a-GaZnO (Ga:Zn = 1:1), O atom (neighbours Ga at 1.91 Å (which has 4 O), Ga at 1.92 Å (4 O), Ga at 1.98 Å (4 O); 2.19 Å from the defect) at an O vacancy (charge +2; the missing O was bonded to 3 Ga; nearest metals Ga at 1.8 Å, Ga at 1.8 Å, Ga at 2.3 Å, Zn at 3.3 Å and Zn at 3.4 Å); r2SCAN (remark: such values missed their lab check; a learned potential made the glass; includes a lasting rearrangement of the glass); quadrupole coupling C_Q of ¹⁷O 6.02 MHz; field-gradient asymmetry η 0.49
amorphous In-Ga-Zn oxide (In:Ga:Zn = 5:1:6), O atom (bonded to 1 In and 3 Zn; 3.07 Å from the defect) (the lower in coupling of 2 such) at an O vacancy (charge 0; the missing O was bonded to 4 Zn; nearest metals Zn at 1.5 Å, Zn at 1.6 Å, Zn at 1.7 Å, Zn at 2.9 Å and Zn at 3.2 Å); LAK on r2SCAN geometries (remark: such values missed their lab check; a learned potential made the glass); quadrupole coupling C_Q of ¹⁷O -2.39 MHz
amorphous indium gallium zinc oxide with an atomic ratio of In:Ga:Zn = 2:1:3, O atom (bonded to 2 In and 2 Zn; 3.59 Å from the defect) at interstitial H (charge +1; as a hydroxyl; nearest metals Zn at 2.4 Å, Ga at 2.4 Å, In at 2.4 Å, Zn at 2.6 Å and In at 2.7 Å); HSE06 on r2SCAN geometries (remark: such values missed their lab check; a learned potential made the glass; includes a lasting rearrangement of the glass); quadrupole coupling C_Q of ¹⁷O 6.42 MHz
amorphous indium gallium zinc oxide with an atomic ratio of In:Ga:Zn = 3:2:1, O atom (bonded to 1 In and 2 Ga at 1.83 to 2.13 Å), defect-free, quenched sample 6; HSE06 on r2SCAN geometries (remark: such values missed their lab check; a learned potential made the glass); quadrupole coupling C_Q of ¹⁷O 5.94 MHz
a-InGaO (In:Ga = 1:5), O atom (bonded to 3 Ga; 2.81 Å from the defect) at interstitial H (charge -1; as a hydroxyl; nearest metals Ga at 2.2 Å, Ga at 2.4 Å, In at 2.7 Å, In at 3.0 Å and Ga at 3.2 Å); r2SCAN (remark: such values missed their lab check; a learned potential made the glass; metals trap two of the electrons, and in HSE06 such forms are almost never as stable as charge +1; includes a lasting rearrangement of the glass); quadrupole coupling C_Q of ¹⁷O 7.16 MHz; field-gradient asymmetry η 0.32
a-GaZnO (Ga:Zn = 5:1), O atom (bonded to 3 Ga; 3.10 Å from the defect) at an O vacancy holding two H (charge +2; as one H on metal and a hydroxyl; the missing O was bonded to 3 Ga; nearest metals Ga at 1.6 Å, Ga at 2.6 Å, Ga at 3.0 Å, Ga at 3.3 Å and Ga at 3.3 Å); r2SCAN (remark: such values missed their lab check; a learned potential made the glass); quadrupole coupling C_Q of ¹⁷O 5.97 MHz; field-gradient asymmetry η 0.22
a-InGaO (In:Ga = 2:1), O atom (bonded to 3 In and 1 Ga; 3.95 Å from the defect) at an O vacancy holding two H (charge 0; as two H on metals; the missing O was bonded to 4 In; nearest metals In at 2.2 Å, In at 2.2 Å, In at 2.3 Å, In at 2.4 Å and Ga at 3.7 Å); r2SCAN (remark: such values missed their lab check; a learned potential made the glass); quadrupole coupling C_Q of ¹⁷O -2.16 MHz; field-gradient asymmetry η 0.78
a-InGaO (In:Ga = 1:2), O atom (bonded to 1 In and 2 Ga; 3.44 Å from the defect) at an O vacancy (charge 0; the missing O was bonded to 1 In and 2 Ga; nearest metals Ga at 1.2 Å, In at 2.2 Å, Ga at 2.6 Å, Ga at 2.8 Å and Ga at 3.5 Å); HSE06 on r2SCAN geometries (remark: such values missed their lab check; a learned potential made the glass); quadrupole coupling C_Q of ¹⁷O 5.25 MHz
amorphous form of In2O3, O atom (bonded to 4 In at 2.10 to 2.39 Å), defect-free, quenched sample 5; r2SCAN (remark: such values missed their lab check; a learned potential made the glass); quadrupole coupling C_Q of ¹⁷O 2.16 MHz; field-gradient asymmetry η 0.25
amorphous In-Ga-Zn oxide (In:Ga:Zn = 3:1:1), O atom (bonded to 2 In and 2 Zn; 2.33 Å from the defect) at an O vacancy (charge +2; the missing O was bonded to 2 In and 2 Zn; nearest metals In at 2.0 Å, In at 2.2 Å, Zn at 2.6 Å, Zn at 2.9 Å and Zn at 3.1 Å); LAK on r2SCAN geometries (remark: such values missed their lab check; a learned potential made the glass; includes a lasting rearrangement of the glass); quadrupole coupling C_Q of ¹⁷O -2.87 MHz
a-InZnO (In:Zn = 2:1), O atom (bonded to 4 In; 2.74 Å from the defect) at an O vacancy (charge 0; the missing O was bonded to 3 In and 1 Zn; nearest metals In at 1.6 Å, In at 2.1 Å, In at 2.4 Å, Zn at 2.7 Å and In at 3.7 Å); r2SCAN (remark: such values missed their lab check; a learned potential made the glass; it may ionize in a larger cell); quadrupole coupling C_Q of ¹⁷O 1.62 MHz; field-gradient asymmetry η 0.37
amorphous indium gallium zinc oxide with an atomic ratio of In:Ga:Zn = 1:3:2, O atom (neighbours Ga at 1.87 Å (which has 4 O), Ga at 1.88 Å (4 O), In at 2.16 Å (5 O); 2.72 Å from the defect) at an O vacancy (charge +2; the missing O was bonded to 2 In and 1 Ga; nearest metals In at 2.2 Å, Ga at 2.8 Å, In at 3.0 Å, Zn at 3.2 Å and Ga at 3.3 Å); HSE06 on r2SCAN geometries (remark: such values missed their lab check; a learned potential made the glass); quadrupole coupling C_Q of ¹⁷O 6.85 MHz; field-gradient asymmetry η 0.17